First-principles data

We ran PW91 on BaTiS3 (space group P3m1) (using the BaHfS3 cell parameters) and found that its computed bandgap is 0.8 eV. As measured, unstrained BaTiS3 (hexagonal, P63cm) has a band gap of 0.3 eV (approximate value).